When the isolated neutral Rh–Ta diatomic system (lowest electronic state found, head-on collision, by centre-of-mass energy) is calculated with scalar-relativistic CCSD(T) (remark: not checked against measurements; lacks spin-orbit coupling, which matters here; less sure, as one determinant describes the pair poorly), the closest-approach distance at 100 eV is 1.152 Å.
We ran scalar-relativistic MP2 on the isolated neutral C–Nb diatomic system (lowest electronic state found, head-on collision, by centre-of-mass energy) (remark: not checked against measurements) and found that its closest-approach distance at 1000 eV is 0.3989 Å and its closest-approach distance at 3000 eV is 0.2542 Å.